{"formula": "As4Se3O4", "sg": "Amm2", "xc": "PBEsol", "calculated band gap [eV]": 0.00}
{"formula": "CaTiIrIn", "sg": "F-43m", "xc": "HSE06", "calculated band gap [eV]": 1.24}